First-principles data

VB2N2 (space group P63/mmc) by r²SCAN => density ρ 4.64 g/cm³, E_coh 5.84 eV atom⁻¹, density of states at the Fermi level 0.313 per eV per atom
LiGaH4 (space group C2221) by r²SCAN => B0 6 GPa
hexagonal CsVCl3 (space group P63/mmc) by GGA-PBE => density ρ 3.35 g/cm³, energy relative to competing phases -50 meV atom⁻¹, E_coh 3.70 eV atom⁻¹
Zn2Ni3ScO8 (space group No. 166) by r²SCAN => enthalpy of formation -1.72 eV atom⁻¹
Be2C (space group Fm-3m) by AFQMC on cohesion (with the RPA's size correction) => auxiliary-field QMC cohesive energy E_coh 5.18 eV atom⁻¹, ratio of the correlation contribution to the total cohesive energy 26 % [observed: cohesive energy 5.12 eV per atom (cubic, atomization energy from thermochemical data at 298 K)]
gallium pollucite (CsGaSi2O6) (space group No. 88) by r2SCAN+rVV10 => net spin moment 0.00 μB/atom
Ti2CdC MAX phase by r²SCAN => V/N 14.9 A^3/atom
ThCr2Si2-type BaCo2As2 (space group No. 139) by GGA-PBE => V/N 19.8 A^3/atom
Li2Fe(SO4)2 (space group P21/c) by r²SCAN (remark: the magnetic order is undecided) => net spin moment 0.00 μB/atom
La8Ni4Al4I3 (space group No. 187) by r²SCAN (remark: the magnetic order is undecided) => largest atom-resolved magnetic moment 0.07 μ_B, net magnetization 0.00 T, magnitude of the spin polarisation P at the Fermi energy 2 %, E(lowest non-FM order) − E(FM) 4 meV per magnetic atom
Cs3P7 (space group No. 76) by a learned potential, on a structure that the potential relaxed and DFT didn't => volume after relaxation with a machine-learning interatomic potential instead of DFT 33.60 A^3/atom, MLFF formation energy E_form of the MLFF-optimised structure without DFT re-optimisation -0.476 eV atom⁻¹, machine-learned force field energy above the hull of competing phases (MLFF-optimised geometry, not optimised by DFT) 31 meV atom⁻¹
Mn5C2 (space group No. 15), double counting: fixed, kelvin: 600 by PBEsol+DMFT at 600 K with a fixed double counting => share of the density of states projected onto magnetic ions at the poorer gap edge in dynamical mean-field theory (0 if there is no gap or a wide band sets it) 0.0 %